Simulation summary

Sc-Rh-Al compound Sc2RhAl (Fm-3m) by DFT-r2SCAN → DOS at the Fermi level 0.51 per eV per atom